- GdAu in Pm-3m: DFT-r2SCAN formation energy -0.84 eV per atom
- TaZnAl4 in Pmmm: DFT-r2SCAN formation energy -0.13 eV per atom
- Ba2PbOs3O12 in Cm: DFT-r2SCAN formation energy -1.63 eV per atom
- KLi2LaBr6 in R3: r²SCAN+rVV10 formation energy -1.96 eV per atom